monoclinic HfO2 [P21/c], Ta on Hf's site, charge -1, spin 1, about C1 symmetry / PBEsol on HSE06 geometries / total spin population on the Hf atoms 0.35 electrons / total spin population on the O atoms 0.60 electrons / total spin population on the Ta atoms 1.05 electrons